Formula & Space group & System & Theory & Remark & Result \\
\hline
ordered Sc0.5In0.5N & R-3m & +2.4% biaxial strain in the (0001) plane, other dimensions held & optB86b-vdW & - & energy difference ΔE with respect to the unstrained lattice 19.24 meV per atom; average in-plane stress (tensile positive) 10.31 GPa \\
Cu7Si & Fm-3m & -0.5% uniaxial strain along [110] & PET-OMAD-S (machine-learned potential) & without LO-TO splitting & highest optical phonon frequency at Γ 280 cm^-1 \\
BaIrPdO6 & P312 & -2.4% biaxial strain in the (0001) plane & LAK & - & highest spin magnetic moment among all atomic sites 1.599 μB \\
osmium disilicide & Fm-3m & - & r2SCAN & - & volume per atom 15 A^3/atom \\
O8Se3Te & Ama2 & - & HSE06+D3(BJ) & - & calculated smallest valence-to-conduction band gap at the same k-point 4.900 eV \\
SeSnZn & P3m1 & on the lattice of HgSnSe & r2SCAN & - & DOS near EF (about ±0.2 eV) 0.203 states/eV per atom \\
ordered Mg0.25Cd0.25Zn0.5S & Cm & +2.4% biaxial strain in the (001) plane & r2SCAN+SOC & - & calculated smallest valence-to-conduction band gap at the same k-point 2.364 eV \\
InNaSeTe & R3m & - & PET-OMat-S (machine-learned potential) & - & volume per atom 36 A^3/atom \\